Simulation summary

Si(110) with adsorbed H covering the rest of the surface, band of the Ge-H stretch of GeH2 bonded to Ge and Si (2 modes per cell) at the reacting site after the step Ge2H6(g) → Ge2H5* + H* (at two bonded surface atoms (bare Si and bare Si)), cell area 1.3 nm²; PBEsol (remark: not checked against measurements; the product may have lower forms; rough, from few k-points); infrared intensity per cell, sum of the two in-plane polarizations: 310 km/mol
a-SiO2 terminated by OH at an areal density of 4.1 nm⁻², band of the bend of OH bonded to Si (mixed with the Si-O stretch of OH bonded to Si; motion of the slab's own bonds; the 2nd highest in wavenumber of 3 such; one mode per cell) at the reacting site before the step O-H* + O-Si(nPr)Cl2* → (O)2Si(nPr)Cl* + HCl (earlier: Si(nPr)Cl3 binds at O-H and loses Cl as HCl), cell area 1.5 nm²; PBEsol (remark: not checked against measurements; one small patch, and a learned potential made the glass; rough, from few k-points); infrared intensity per cell, sum of the two in-plane polarizations: 92 km/mol
β-phase Si3N4 (10-10) surface with areal densities of 4.5 NH2/nm² and 4.5 NH/nm², band of the N-H stretch of weakly hydrogen-bonded NH bonded to two Si (3 modes per cell) at the reacting site after the step N-H* + HfCl4 → N-HfCl3* + HCl, cell area 1.3 nm²; PBEsol (remark: not checked against measurements; the product may have lower forms; rough, from few k-points); infrared intensity per cell, sum of the two in-plane polarizations: 350 km/mol
a-InGaZnO4 terminated by OH at an areal density of 6.9 nm⁻², band of the O-H stretch of weakly hydrogen-bonded OH bonded to Ga and In (one mode per cell) at the reacting site after the step O-H* + Si2Cl6 → O-Si(SiCl3)Cl2* + HCl (SiCl3 = trichlorosilyl), cell area 1.2 nm²; r2SCAN+rVV10 (remark: not checked against measurements; one small patch, and a learned potential made the glass; the product may have lower forms); out-of-plane IR intensity per cell: 53 km/mol